Calculated properties

PBE0 run on BaCu2PI (space group I4mm, no. 107) finished: calculated E_g^dir = 2.068 eV
DFT-PBEsol run on Sn5Si3 (space group P3m1, no. 156), +1.5% (0001) biaxial strain finished: average volume per atom = 29 Å³ per atom
DFT-PBE run on Mg2HfZrO6 (space group P4/mmm) (remark: doubtful) finished: harmonic average of the effective mass of holes over crystal directions = 1.645 m0
DFT (LDA) run on SnSi11 (space group R3) finished: density ρ = 2.870 g cm⁻³, mean NN distance = 2.351 Å, lattice parameter a = 6.687 Å, c lattice constant = 19.16 Å, Sn-site bond length averaged over the 4 nearest neighbours = 2.531 Å
PET-OMat-S (machine-learned potential) run on WMo2N3 (space group P-3m1, no. 164) finished: ΔE_f = -0.4 eV atom⁻¹
DFT-PBEsol run on α-NaFeO2 (space group R-3m, no. 166) (remark: not the ground state; doubtful) finished: total DOS at the Fermi energy = 0.325 states/eV per atom, largest local spin magnetic moment μ_spin = 3.799 μB; vs expt.: NaFeO2 (β, Pna21): ordered moment = 4.2 μB (for Fe, 290 K)
optB88-vdW run on ReSTe (space group P-3m1, no. 164) finished: electronic density of states near the Fermi level (within about 0.2 eV) = 0.772 states/eV per atom
DFT-PBEsol run on BaAl2HfO6 (space group R32) finished: harmonic average of the effective mass of holes over crystal directions = 1.056 m0